According to GLLB-SC, rhombohedral AlGaO3 [R3c] has an electron effective mass of 0.38 m_e.
At the rigid-ion Morse (force field) level, tetragonal BaCaTiO4 [I4mm] ((100) plane strained biaxially by +0.8%) shows an energy relative to the unstrained cell of 0.969 meV/atom and a mean in-plane stress, positive in tension of 1.369 GPa.
At the PBE level, cubic NiO (nickel monoxide) [F-43m] (remark: doubtful) shows a bulk modulus of 150 GPa. Experimentally, NiO (rocksalt, Fm-3m) has a bulk modulus of 190 GPa.
At the PBEsol level, trigonal Ga2NAs [P3m1] ((0001) plane strained biaxially by -1.2%) shows a volume of 16.3 Å³/atom.
According to PBEsol, CdZnS2 [P-4m2] (remark: without LO-TO splitting) has a highest zone-center phonon of 307 cm-1.
According to revPBE+D3(BJ), a sheet of GeC (germanium carbide) (+0.8% uniaxial strain along the shortest lattice vector) has a calculated smallest direct gap of 2.151 eV.
According to SevenNet-0 (machine-learned potential), SrFe2OS2 [Pmmn] has a lowest optical phonon at the zone centre (negative if imaginary) of -25.60 cm⁻¹.
According to PBE, hexagonal Pt4GeSi [P-6m2] (lattice fixed to that of Ni4GeSi) has a mean distance to the nearest neighbour of 2.363 Å and a mean distance from the Pt site to its first shell of neighbours of 2.563 Å.
At the PBEsol level, Nd2CoO4 [Fmmm] (remark: not the ground state) shows a magnetic moment of 0.00 μB/atom.
According to PBEsol, rhombohedral IrRhCo2 [R-3m] (remark: doubtful) has a magnetic moment of 0.86 μB/atom.
At the PBE level, orthorhombic Mg4HgTe5 [Imm2] shows a calculated smallest direct gap of 1.341 eV.
According to PBEsol, MoZrTiN3 [P3m1] has a formation energy of -1.38 eV/atom.